DFT results

Cu4Zr2Se3S3 [Cm] / PET-OMAD-S+D3(BJ) (machine-learned potential) / transverse elastic wave velocity in the polycrystal: 2.096 km/s / Debye characteristic temperature from elastic data: 265.9 K
monoclinic Mn2FeCo3Si6 [C2/m, monoclinic] / PET-OMat-S (machine-learned potential) / transverse elastic wave velocity in the polycrystal: 3.846 km/s / Debye characteristic temperature from elastic data: 581.3 K
orthorhombic NiCu3 [Pmmm, orthorhombic] / PBEsol / transverse elastic wave velocity in the polycrystal: 2.635 km/s / Debye characteristic temperature from elastic data: 395.5 K
MgHg3Ir2Cu6 [R3m] / PET-MAD-S 1.6 (machine-learned potential) / transverse elastic wave velocity in the polycrystal: 1.889 km/s / Debye characteristic temperature from elastic data: 256.6 K
orthorhombic In3P2As [C222, orthorhombic] / PET-OMAD-S+D3(BJ) (machine-learned potential) / transverse elastic wave velocity in the polycrystal: 2.365 km/s / Debye characteristic temperature from elastic data: 267.3 K
orthorhombic Sc2TaAsO8 [Cmmm, orthorhombic] / PBEsol / transverse elastic wave velocity in the polycrystal: 4.142 km/s / Debye characteristic temperature from elastic data: 615.4 K
monoclinic ZnN6 [C2, monoclinic] / PBEsol / transverse elastic wave velocity in the polycrystal: 1.720 km/s / Debye characteristic temperature from elastic data: 236.8 K
rhombohedral Ir2NiAg2 [R-3m, rhombohedral] / PBEsol / transverse elastic wave velocity in the polycrystal: 2.466 km/s / Debye characteristic temperature from elastic data: 338.1 K
tetragonal Al4P2AsSb [P-42m, tetragonal] / r²SCAN / transverse elastic wave velocity in the polycrystal: 3.666 km/s / Debye characteristic temperature from elastic data: 425.6 K
triclinic Cd3HgZn2Se6 [P1, triclinic] / MACE-MPA-0 (machine-learned potential) / transverse elastic wave velocity in the polycrystal: 1.673 km/s / Debye characteristic temperature from elastic data: 184.1 K
tetragonal Fe2Rh6Al3Ga [I4mm, tetragonal] / PET-OMat-S (machine-learned potential) / transverse elastic wave velocity in the polycrystal: 3.079 km/s / Debye characteristic temperature from elastic data: 429.0 K
In4PNSb2 [Amm2] / HSE06 / transverse elastic wave velocity in the polycrystal: 1.971 km/s / Debye characteristic temperature from elastic data: 219.7 K